When MnCoAl [P42/mnm] is calculated with r²SCAN, the formation energy per atom is -0.35 eV/atom. When Mn<sub>2</sub>WB<sub>4</sub> [Immm] is calculated with r²SCAN, the formation energy per atom is -0.39 eV/atom. We ran r²SCAN+U on perovskite RbMnF3 [Pm-3m] and found that its formation energy per atom is -3.04 eV/atom. When Zn<sub>2</sub>HfMg [I4/mmm] is calculated with GGA-PBEsol, the formation energy per atom is -0.18 eV/atom. When NbZr<sub>3</sub>Se<sub>8</sub> [R-3m] is calculated with r²SCAN+rVV10, the formation energy per atom is -1.38 eV/atom. We ran r²SCAN on Mn<sub>8</sub>Ti<sub>2</sub>ZrHf [Cm] and found that its formation energy per atom is -0.13 eV/atom. We ran r²SCAN on CaY2HfSe6 [P21/c] and found that its formation energy per atom is -2.02 eV/atom. When Ta2Te5 [P21/m] is calculated with r²SCAN+rVV10, the formation energy per atom is -0.34 eV/atom. When Ti<sub>2</sub>Cu<sub>3</sub>TlSe<sub>5</sub> [Cmcm] is calculated with r²SCAN, the formation energy per atom is -0.72 eV/atom. We ran r²SCAN on PdPt2Au [Cmmm] and found that its formation energy per atom is -0.04 eV/atom. When Al<sub>3</sub>BiTe<sub>6</sub> [P1] is calculated with r²SCAN+rVV10, the formation energy per atom is -0.44 eV/atom. When GaMn<sub>2</sub>N [P6<sub>3</sub>/mmc] is calculated with GGA-PBEsol, the formation energy per atom is -0.35 eV/atom.